Simulation summary

Compound; Space group; Case; Method; Remark; Result
S₅TeVW₂; P3m1, no. 156; -; r²SCAN; -; "DOS within ~0.2 eV of EF 0.166 states/eV per atom; near-EF spin polarization -61.89 %; largest local magnetic moment (spin contribution) 0.936 μB"
Co₃NiPt; R3m, no. 160; -; PBEsol+DMFT; -; calculated Eg 0.0 eV
beta-krypton difluoride; -; 3 GPa; DD-r2SCANH; -; calculated Eg (direct) 7.679 eV
Al₄GaN₂P₄Sb; Cm, no. 8; -; PET-OMAD-S (machine-learned potential); without LO-TO splitting; highest phonon wavenumber at q = 0 (without LO–TO splitting) 715 cm-1
B₄InN₅; Imm2, no. 44; -; PBEsol; -; calculated Eg 1.7 eV
Ni₄TaV; Pmmn, no. 59; -; HISS; -; DOS within ~0.4 eV of EF 0.301 states/eV per atom
C₈H₁₀; Pbca, no. 61; under biaxial strain of -4.5% in the (100) plane; HSE06+D3; -; calculated Eg 7.0 eV
C₆H₁₀N₂₂O₄; P1̄, no. 2; -; rVV10; -; calculated Eg 2.6 eV